Calculated properties

(Bi, Sc) co-substituted perovskite BaTiO3 (2 Bi on Ba sites and 2 Sc on Ti sites per 8 formula units), single SQS, relaxed to zero stress by PBEsol (remark: not checked against measurements) → relative energy ΔE referenced to 0.75 perovskite BaTiO3 and 0.25 perovskite BiScO3 54.9 meV per formula unit